First-principles data

## the reaction IrF6* → IrF5* + F* on Si-terminated IrSi(011) (axes b < a < c) precovered with 7.6 CH3 per nm², 1.57 nm² cell
r2SCAN+rVV10//rev-vdW-DF2 results
remark: the same calculation in rev-vdW-DF2 missed its lab check on clean surfaces' barriers; the layer rearranges into a higher form than its reference, and a lower one may exist; the clean surface's value is doubtful
ETS(covered) − ETS(clean), both relative to the gas phase: 1.34 eV

## AlMe2(OiPr) adsorbed on GaN(0001), with OH on three in four of the top Ga atoms and H2O on the rest, coverage 0.95 per nm², reacted: AlC5H14O (with H from the surface, on O)
rev-vdW-DF2//r2SCAN+rVV10 results
remark: not checked against measurements; the slab has an unscreened polarization field; counts from the monomer, though the vapour can be largely dimers; the surface is metastable, as it has a lower form; other products may be lower
reactive adsorption energy from the gas (negative if exothermic): -1.93 eV

## cadmium-doped InSb (F-43m) with a dopant concentration of 2.3×10²⁰ atoms/cm³ (1.56% of the indium replaced), periodic array of neutral dopants, at the undoped r2SCAN+rVV10 lattice, no spin-orbit coupling
LAK on r2SCAN geometries results
remark: not checked against measurements
εv − εF: 0.124 eV
εc − εF: 0.460 eV

## reaction Ti(N(CH3)2)4* → Ti(N(CH3)2)3* + N(CH3)2* on Si-terminated C54-TiSi2(111) precovered with 8.8 Si per nm², 1.82 nm² cell
RPBE//rev-vdW-DF2 results
remark: the barrier may be far too high, as the path may not begin at the reactant's lowest pose; the search may have missed a lower arrangement of the layer; the reactant is unbound in this method, so this means little
forward activation barrier from the adsorbed reactant: 1.00 eV

## As2Se3 glass, reaction Se-Se + H2 → Se-H + H-Se of one molecule with one Se-Se bond, at one 2.36 Å bond picked as typical, with the attacked Se bonded to 1 Se and 1 As, and the leaving Se to 1 Se and 1 As at an angle of 97° to the bond
transition-state theory on r2SCAN+rVV10 results
remark: not checked against measurements; a learned potential made the glass; other bonds change too; no tunnelling or back reaction
log10 of the pre-exponential factor in s⁻¹ at 25 °C, including the zero-point contribution: 12.5
common logarithm of the rate constant in s⁻¹ at T = 400 °C, given a molecule neighboring the bond: 5.0
common logarithm of the rate per bond in s⁻¹ at sorption equilibrium with 1 bar of gas at 400 °C: -5.0
log10 of the pre-exponential factor in s⁻¹ at 400 °C, including the zero-point contribution: 12.1
common logarithm of the rate constant in s⁻¹ at T = 900 °C, given a molecule neighboring the bond: 7.9
common logarithm of the rate per bond in s⁻¹ at sorption equilibrium with 1 bar of gas at 900 °C: 0.0

## aqueous-phase oxidation of SiF3-CH2SiH3 at its Si-C bond by ethaneperoxoic acid (cluster model of either SiC or SiCO), 3 further explicit waters, etchant at 1 mol/L, multistep oxidation
ωB97M-V/SMD//B3LYP-D4 results
remark: this method missed its lab check; probably too high, as this functional overestimates saddles with a long O-O bond
free energy of activation ΔG_act (25 °C, max. rise from reactants or any prior minimum): 127.6 kJ/mol
log10(k_Eyring/s⁻¹) per bond at 25 °C with 1 mol/L etchant: -9.6
log k2 (Eyring, per bond, k2 in M⁻¹ s⁻¹, 25 °C, infinite dilution): -9.6

## homogeneous gas reaction in which Ta(C2H5)(CH3)3Cl and Zn(C2H5)2 swap ligands to yield Ta(C2H5)2(CH3)3 and Zn(C2H5)Cl
ωB97X-D3(BJ) results
Δ‡S at 298 K and 1 bar (singlet PES, referenced to separated reactants): -258.8 J/(mol K)
vibrational zero-point component of Δ‡H on the singlet PES referenced to the separated reactants: 12.3 kJ/mol

## c-elemental silicon, nitrogen-oxygen pair (N_Si–O_i), net spin 1 μB at charge 0 and 0 μB at charge -1
HISS results
remark: such values missed their lab check
PL band width W(0 K) for hole capture by the -1 state: 0.22 eV

## GeSe glass, reaction Ge-Ge + HCl → Ge-Cl + H-Ge of one molecule with one Ge-Ge bond, at one 2.52 Å bond picked as typical, with the attacked Ge bonded to 4 Ge, and the leaving Ge to 2 Se and 2 Ge at angles of 85°, 114° and 120° to the bond
r2SCAN on r2SCAN+rVV10 geometries results
remark: the same calculation in r2SCAN+rVV10 missed its lab check on reaction energies; a learned potential made the glass; other bonds change too
energy of the product minus that of the free molecule plus the empty glass: 1.56 eV

## bare (100)-oriented copper surface, Cl atom (bonded to 4 Cu of the surface) of the adsorbed product of the step SiH2Cl2 → SiH2Cl* + Cl*, coverage 0.99 per nm²
r2SCAN ΔSCF on r2SCAN+rVV10 geometries results
remark: not checked against measurements; the product may have lower forms
ΔBE(Cl 2p3/2) vs. Cl bonded to Si in SiH2Cl2(g) (adsorbate-free surface work function Φ added): -3.16 eV
Cl 2p3/2 BE shift, initial-state part (adsorbate-free surface WF added, reference: Cl bonded to Si in gas-phase SiH2Cl2): 0.27 eV
electronic relaxation part of the work-function-corrected chlorine 2p3/2 XPS shift vs. Cl attached to Si in SiH2Cl2 vapour (Φ of the adsorbate-free surface added): -3.43 eV

## gas-phase oxidative addition CuCp + SiH4 → CuH(SiH3)Cp
ωB97M-V//ωB97X-D3(BJ) results
remark: this method missed its lab check on activation energies; part of the path wasn't followed, so the barrier may be higher
triplet-path TS enthalpy at 298 K with respect to infinitely separated reactants: 200.4 kJ/mol

## AlN(10-10), with one NH2 on each top Al and one H on each top N, band of the rock of CH3 bonded to C (mixed with the rock of CH3 bonded to N; the higher in wavenumber of 2 such; 2 modes per cell) at the reacting site after the step N-H* + Hf(NEtMe)4 → N-Hf(NEtMe)3* + HNEtMe, 0.9 nm² cell
PBEsol results
remark: not checked against measurements; the product may have lower forms
infrared band strength per cell for out-of-plane polarisation: 3.3 km/mol

## interstitial hydrogen in amorphous indium gallium zinc oxide (In:Ga:Zn = 2:3:1), 174-atom sample no. 5, Fermi level at the conduction band minimum, against ½H2
HISS results
remark: a learned potential made the glass; not checked against measurements
formation energy at the most stable site in charge state +1: -0.87 eV

## chlorine grain boundary diffusion in fcc rhodium at the Σ9 (114)[1-10] symmetric tilt GB
RPBE results
remark: the same calculation in r2SCAN missed its lab check
segregation energy, E_seg, with respect to the most stable bulk site in Rh (negative for attraction): -0.86 eV

## 3-layer stack of α-In2Se3-type Ga2Se3 (fourfold side up) in AcBbA BaCcB CbAaC stacking, sites lettered from the bottom, anions in capitals
r2SCAN+rVV10 results
remark: not checked against measurements; rough, as the gap is nearly or fully closed
valence band maximum at 0.32 of the way from Γ to M relative to the upper vacuum level: -3.689 eV
contribution of layer 1 from the bottom to the valence band maximum: 100 %
contribution of layer 2 from the bottom to the valence band maximum: 0.00 %
contribution of layer 3 from the bottom to the valence band maximum: 0.00 %
conduction band edge at M with respect to the vacuum level above the slab: -3.678 eV
layer 1 character of the conduction-band minimum (bottom layer = 1): 0.00 %

## carbon (Fd-3m), beryllium-silicon pair (Be_C–Si_C), charge -1, spin 1/2, about C3v symmetry, nucleus: Si with 3 C at 1.75 Å and 1 Be at 1.86 Å, part of the defect and with the most spin
PBEsol on HSE06 geometries results
spin density integrated over the atom's Voronoi cell: 0.262 electrons

## Pt_5/β-Si3N4(10-10), NH2 density 4.5 nm⁻², NH density 4.5 nm⁻², lowest form found, unreacted with the surface
rev-vdW-DF2 results
remark: the same calculation in r2SCAN+rVV10 missed its lab check; an atom lies within the surface; may include a change of the surface itself; a lower flat form between the capping groups may have been missed; the flat form isn't level
average adatom–adatom binding energy per atom of the cluster, isolated-adatom reference (positive = attractive): 1.41 eV

## three-coordinate B bonded to three Si atoms in place of a dangling-bond Si near the HfO2/Si(001) boundary, 0.7 Å into the Si from interface 2, the lower (001) face of Si against HfO2
HSE06 results
remark: one site in one model; not checked against measurements
passivation reaction energy (negative if exothermic) exchanging atoms with α-rhombohedral B and Si (Fermi level at mid-gap of Si): 1.10 eV

## cobalt metal (Fm-3m), (100) slab, unreconstructed
r2SCAN+rVV10 on rescaled PBEsol geometries results
remark: not checked against measurements
vacuum work function: 4.5 eV
experiment: Co (fcc, Fm-3m): work function = 5 eV

## SiH4 adsorbed on silicon-terminated Mo3Si(110) after deposition of 17.7 at./nm² of silicon, 1.35 nm² cell
r2SCAN+rVV10//rev-vdW-DF2 results
remark: the same calculation in rev-vdW-DF2 missed its lab check on clean surfaces; the search may have missed a lower arrangement of the layer; it binds differently on the clean surface
adsorption energy difference from the bare surface (positive if weaker): 1.20 eV

## amorphous In-Ga-Zn oxide (In:Ga:Zn = 2:1:2), O atom (neighbours Ga at 1.83 Å (which has 3 O), Zn at 1.96 Å (4 O), In at 2.12 Å (5 O); 3.17 Å from the defect) at an O vacancy holding one H (charge 0; as H on metal; the missing O was bonded to 2 Ga and 1 Zn; nearest metals Ga at 1.7 Å, Zn at 1.9 Å, Ga at 2.3 Å, Zn at 3.0 Å and In at 3.4 Å)
HSE06 on r2SCAN geometries results
remark: not checked against measurements; a learned potential made the glass; it may ionize in a larger cell; this form is never the stable one in HSE06
A_iso(¹⁷O): -68.6 MHz
smallest-magnitude principal value of the ¹⁷O hyperfine tensor: -58.7 MHz
¹⁷O hyperfine principal value (intermediate in magnitude): -59.8 MHz
principal value of A(¹⁷O) with the largest magnitude: -87.4 MHz

## α-cristobalite SiO2(101) with 4.9 single silanols per nm², reaction Zr-O-H* + LaCp3 → Zr-O-La(C5H5)2* + CpH (next cycle's ligand exchange; following O-H* + ZrCl4 → O-ZrCl3* + HCl and then O-ZrCl3* + H2O → O-ZrCl2(OH)* + HCl and then O-ZrCl2(OH)* + H2O → O-ZrCl(OH)2* + HCl and then O-ZrCl(OH)2* + H2O → O-Zr(OH)3* + HCl; the grafted Zr is bonded to one O and one OH of the surface), 1.63 nm² cell
transition-state theory on r2SCAN+rVV10 results
remark: this method missed its lab check on barriers; the products lie above the transition state
log10(k/s⁻¹) from the adsorbed state at 100 °C: 5.5
log10(k/s⁻¹) from the adsorbed state at 200 °C: 7.1
log10(k/s⁻¹) from the adsorbed state at 300 °C: 8.1
log10(k/s⁻¹) from the adsorbed state at 400 °C: 8.8

## bare (101) surface of anatase TiO2, C atom (bonded to H and 3 F) of intact adsorbed CHF3, coverage 0.86 per nm²
HSE06 ΔSCF on r2SCAN+rVV10 geometries results
remark: its lab check passed, but had no case like this
C 1s BE (vs. E_vac of the adsorbate-free surface, one-point calibration to experiment): 298.03 eV

## clean InP(110) surface, Mo atom (bonded to 2 O and 2 Cl, and to P of the surface) of intact adsorbed MoO2Cl2, coverage 0.68 per nm²
HSE06 ΔSCF on r2SCAN+rVV10 geometries results
remark: not checked against measurements; less sure, as electrons probably drifted into a level that the hole pulls down; less sure for a transition metal in a compound
Mo 3d5/2 core-level shift (CLS) referenced to Mo with 2 O and 2 Cl neighbors in the free MoO2Cl2 molecule: -3.24 eV

## SiH3(NiPr2) adsorbed on bare rutile-phase SnO2(110), coverage 0.78 per nm², reacted: split into SiC6H16N (on O) and H (on O), 1 Si-H bond opened
RPBE-D3//r2SCAN+rVV10 results
remark: not checked against measurements; electrons probably enter the slab's conduction band, so it's sensitive to the cell and method; depends on the slab's thickness; other products may be lower
reactive adsorption energy from the gas (negative if exothermic): -3.61 eV

## Sn(OH)3-OSn(OH)3 cluster model of SnO2 at the third transition state of tin–oxygen bond scission by HF2⁻ in water, 6 further explicit waters, etchant at 1 mol/L, a path on which the metal first binds the new group; at this point: H transfer
B3LYP-D4/C-PCM results
Sn–O(leaving group) distance: 2.281 angstrom
abs(ν_imag): 655 cm^-1

## bixbyite diindium trioxide (Ia-3), zinc-vacancy pair (Zn_In–Vac_In), on the In site with 6 O neighbours at a mean 2.18 Å and the In site with 6 O neighbours at a mean 2.19 Å, net spin 0 μB at charge -2 and 1 μB at charge -3, in a metastable form at charge -2
HSE06 results
remark: one charge is never the lowest (negative U); a lower electronic state was found; the pair isn't bound at some charges; one vibration describes it poorly; from an extrapolated curve; such barriers missed their lab check, and real ones can be far lower
Marcus barrier for electron capture in charge state -2: 0.71 eV

## amorphous InGaZnO4 with 6.9 OH per nm², band of the O-H stretch of OH bonded to Ga and In (one mode per cell) at the reacting site before the step O-SiH2(NEt2)* + H2O → O-SiH2(OH)* + HNEt2 (earlier: SiH2(NEt2)2 binds at O-H and loses NEt2 as HNEt2), 1.2 nm² cell
rev-vdW-DF2 results
remark: such values missed their lab check in r2SCAN+rVV10; one small patch, and a learned potential made the glass
vibrational frequency in the harmonic approximation: 3668 cm^-1

## the reaction ScCp2Cl(g) + 1/2 Si2H6(g) → ScSi(s) + 2 CpH(g) + HCl(g)
optB88-vdW//rev-vdW-DF2 results
remark: this method missed its lab check, putting depositions too far uphill
electronic energy of reaction: 2.58 eV
reaction free energy ΔG(T = 200 °C, pi = 1 bar for each gas): 1.67 eV
reaction free energy ΔG(T = 300 °C, pi = 1 bar for each gas): 1.47 eV
reaction free energy ΔG(T = 400 °C, pi = 1 bar for each gas): 1.28 eV

## amorphous In-Zn oxide (In:Zn = 1:2), O atom (bonded to 1 In and 3 Zn; 3.99 Å from the defect) at an O vacancy holding two H (charge +2; as one H on metal and a hydroxyl; the missing O was bonded to 2 In and 2 Zn; nearest metals In at 2.1 Å, Zn at 2.1 Å, Zn at 2.4 Å, In at 2.8 Å and Zn at 3.0 Å)
LAK on r2SCAN geometries results
remark: such values missed their lab check; a learned potential made the glass
oxygen-17 quadrupolar coupling C_Q: -2.02 MHz

## Al(CH3)3* → Al(CH3)2* + CH3* on Mo(321) precovered with 5.4 Al atoms/nm², 1.11 nm² cell
RPBE//rev-vdW-DF2 results
remark: the barrier may be too low, as DFT didn't follow the whole path
apparent activation barrier, referenced to the gas-phase reactant: -0.32 eV

## initially clean GaAs(110) with 3.0 Cl atoms added per nm², recoil ejection of GaCl from the surface, kick along the outward normal to the group GaCl as a whole with ligands that it shared with its neighbours, which has 3 Ga-As and 1 Cl-Ga bonds to the surface and whose Ga lies 1.91 Å below the highest atom, 1.35 nm² cell at 0 K
r2SCAN results
mean length of its Ga-As bonds to the surface before the kick: 2.55 angstrom
Cl–Ga bond length to the surface before the recoil: 2.33 angstrom
Ga–Cl distance inside the group before the recoil kick: 2.56 angstrom
total Bader charge of the group before recoil: 0.12 e
Bader charge on the kicked Ga atom before the kick: 0.75 e
mean Bader charge ⟨q_As⟩ of its bonding partners before the recoil: -0.48 e